Calculated properties

hybrid DFT (HSE06) predicts that a platinum-on-yttrium substitution in CrB-type yttrium monosilicide (25% Pt) has a density of states within about 0.4 eV of the Fermi energy of 0.414 states/eV per atom.
v2-sregTM predicts that PtNi3Si2 (P4mm) has a density of states within about 0.4 eV of the Fermi energy of 0.241 states/eV per atom.
r2SCAN+SOC predicts that a silicon-on-carbon substitution (next to 4 Hf, 1 Nb and 1 Ta) in Hf2TaNbC4 (I4/mmm) (1 in 16) has a density of states within about 0.4 eV of the Fermi energy of 0.278 states/eV per atom.
hybrid DFT (HSE06) predicts that a neutral O vacancy in Lu5Si3O (Fmmm) (36-atom cell) has a density of states within about 0.4 eV of the Fermi energy of 0.501 states/eV per atom.
rev-vdW-DF2 predicts that neutral yttrium on the aluminum site in YCu3Al2 (P6/mmm) (54-atom cell) has a density of states within about 0.4 eV of the Fermi energy of 0.451 states/eV per atom.
r2SCAN+D3(BJ) gives neutral lithium in an interstitial position in NbSn2S6 (R-3) (36-atom cell) a density of states within about 0.4 eV of the Fermi energy of 0.236 states/eV per atom.
DFT-PBEsol gives an iridium-on-manganese substitution (next to 3 Al and 9 Mn) in γ2-Mn5Al8 (1 in 10) a density of states within about 0.4 eV of the Fermi energy of 0.636 states/eV per atom, a spin polarization near E_F of -8.78 %, a net μ_spin per cell of 1.701 μ_B and a largest local spin magnetic moment μ_spin of 0.904 μ_B.
r2SCAN+SOC predicts that Ba4Ca5 (I4/mmm) has a density of states within about 0.4 eV of the Fermi energy of 1.445 states/eV per atom.
hybrid DFT (HSE06) gives Ga substituting for Fe in L12 Fe3Pt (Pm-3m) (1 in 24) (remark: doubtful: the cells may differ in a second way, such as a distortion that only some of them made, so their differences needn't come from the stated change) a density of states within about 0.4 eV of the Fermi energy of 0.357 states/eV per atom, a spin polarization near E_F of -40.81 %, a net μ_spin per cell of 75.23 μ_B and a largest local spin magnetic moment μ_spin of 3.466 μ_B.
DFT (r2SCAN) predicts that WMoCu2Al8 (P312) has a density of states within about 0.4 eV of the Fermi energy of 0.548 states/eV per atom.
r2SCAN+rVV10 predicts that C substituting for N (next to 2 Fe) in Ca2FeN2 (C2/m) (1 in 12) (remark: not the ground state) has a density of states within about 0.4 eV of the Fermi energy of 0.206 states/eV per atom, a spin polarization near E_F of -25.47 %, a net μ_spin per cell of 13.24 μ_B and a largest local spin magnetic moment μ_spin of 2.063 μ_B.
hybrid DFT (HSE06) gives Hf3VZn8 (Cm) a density of states within about 0.4 eV of the Fermi energy of 0.332 states/eV per atom, a spin polarization near E_F of -7.01 % and a largest local spin magnetic moment μ_spin of 2.868 μ_B.